compound, symmetry, case, theory, remark, result
HfSiO₄ (hafnium orthosilicate), No. 141, "defect pair of oxygen-site fluorine and an oxygen vacancy (FO–VO), charge 0, spin 1/2, about Cs symmetry", r2SCAN on HSE06 geometries, this charge is never the stable one, total spin population on the F atoms 0.06 electrons; total spin population on the Hf atoms 0.27 electrons; total spin population on the O atoms 0.24 electrons; total spin population on the Si atoms 0.43 electrons
alpha-quartz GeO2, P3121, "F on O's site next to Si on Ge's site, charge 0, spin 1/2, about C1 symmetry", r2SCAN on HSE06 geometries, this charge is never the stable one, total spin population on the F atoms 0.09 electrons; total spin population on the Ge atoms 0.50 electrons; total spin population on the O atoms 0.40 electrons; total spin population on the Si atoms 0.00 electrons